First-principles data

AgHg2InS4 (space group I-42m) (+1% uniaxial strain along [001]) was studied in PET-MAD-S 1.6 (machine-learned potential) (remark: without LO-TO splitting), where its highest phonon wavenumber at q = 0 (without LO–TO splitting) equals 297 cm^-1.
Within TM, RuZr2Mg3 (space group P4/mmm, No. 123) is found to have a ΔHf of -0.15 eV per atom.
Within DD-PBE0+SOC, AlGa4BN6 (space group R3, No. 146) (external pressure of 2 GPa) is found to have a calculated energy gap of 4.43 eV.
rock-salt gallium phosphide was studied in GFN1-xTB (tight binding), where its energy relative to zinc blende equals 353.5 meV atom⁻¹.